DFT results

Crystal  Symmetry  Method  Average volume per atom [Å3/atom]
D03 V$_{3}$Ga  -  r2SCAN  13.9
Na$_{2}$Cr$_{2}$TiS$_{6}$ (sodium chromium titanium sulfide)  C2/m  r2SCAN  19.3
KTlHfF$_{6}$ (potassium thallium hafnium fluoride)  P-31c  r2SCAN  19.7
Nb$_{4}$CN  C2/m  r2SCAN  13.9
LaY$_{5}$Al$_{6}$ intermetallic  Immm  r2SCAN  24.0
Sc$_{2}$HfGa$_{2}$ intermetallic  P4/mbm  r2SCAN  19.9
NbRh$_{3}$In$_{2}$ intermetallic  P4/mmm  r2SCAN  16.2
Sc$_{3}$Ru$_{2}$Ga$_{4}$ intermetallic  C2/m  r2SCAN  16.9
ScZr$_{2}$Ag intermetallic  P4mm  r2SCAN  21.9
MnNi$_{9}$Si$_{2}$ (manganese nickel silicide)  P4/mmm  r2SCAN  10.7
Sr$_{6}$Ga$_{2}$RuO$_{12}$ (strontium gallium ruthenium oxide)  C2/m  r2SCAN  13.6
WFeSn  F-43m  r2SCAN  16.6
CsAg$_{2}$TcCl$_{8}$ (cesium silver technetium chloride)  P-1  r2SCAN+rVV10  26.8
CaRhIr intermetallic  Imma  r2SCAN  17.7
Ce$_{4}$NpS$_{10}$ (cerium neptunium sulfide)  I4/m  r2SCAN  23.4
KAgB$_{2}$Br$_{8}$  R-3  r2SCAN+rVV10  26.6